First-principles data

Crystal; Symmetry; System; Method; Remark; Result
Pb3Se2Te; C2/c, #15; -; LDA; -; V/N 29.6 A^3/atom
AgSiF6; P-1; -; PBEsol; -; V/N 12.5 A^3/atom
Cs2AuCl; Cmcm, #63; -1.2% equibiaxial strain in (001); PBEsol; -; "energy difference ΔE with respect to the unstrained lattice 0.860 meV/atom; average in-plane normal stress (+ tensile, − compressive) -0.291 GPa"
AuInTe4; C2/m, #12; -; LDA; -; density of states N(E) averaged over approximately EF ± 0.2 eV 0.528 states/eV per atom
Cd2ScGe; P4/mmm, #123; -; HSE06; -; "c33 87.49 GPa; c44 31.71 GPa; Poisson's ratio from the Hill-averaged bulk and shear moduli 0.295; polycrystalline longitudinal elastic wave velocity vl 4.073 km s⁻¹; polycrystalline transverse sound velocity 2.196 km s⁻¹; elastic-constant Debye temperature TD 267.9 K"
LiKMoO4; I-4, #82; -; DD-r2SCANH; -; calculated minimum vertical band gap 8.801 eV
PdAgO2; Pmmm, #47; (001) in-plane biaxial strain of +2%, no out-of-plane cell relaxation; rev-vdW-DF2; -; "density of states N(E) averaged over approximately EF ± 0.2 eV 0.451 states/eV per atom; mean Fermi velocity ⟨vF⟩ 3.163 10⁵ m/s; energy difference ΔE with respect to the unstrained lattice 7.692 meV/atom; average in-plane normal stress (+ tensile, − compressive) 4.624 GPa"
BaZrN2; P4/nmm; at 16 GPa; PBEsol; doubtful: two programs disagree under PBEsol; "average electronic part of the relative permittivity 9.176; zero-frequency electronic refractive index (directional average) 3.029"
HfMoNiSi2; I-4m2, #119; -; PBEsol; without LO-TO splitting; highest-frequency Γ mode without LO–TO splitting 514 1/cm
Zn6Se2TeS3; P1, #1; -; HSE06; -; calculated minimum vertical band gap 2.561 eV
LaTaSi; P4/nmm, #129; -; PBEsol; -; calculated VBM–CBM gap 0.00 eV
Na2PbHgCl6; R3, #146; -; PET-MAD-S 1.6 (machine-learned potential); -; compression modulus 27 GPa